Ga2Te5 (Cmc2_1), Br_Te, 4a site (0, 0.14, 0.57), most favorable growth conditions for the defect | r2SCAN+rVV10 with HSE06 band edges | E_form at the VBM (q = +1): 0.00 eV | E_form at the VBM (q = -1): 1.86 eV
CdAg2SiSe3S (Cm), Co_Cd, in the growth environment that most promotes this defect | r2SCAN+rVV10 with HSE06 band edges (remark: further charges may be stable) | E_form at the VBM (q = 0): 0.53 eV | E_form at the VBM (q = -1): 1.66 eV